We ran HSE on NaCo2AlF8 in P2/m and found that its sizes of the largest moments within atomic spheres (Co) is 2.65 μB.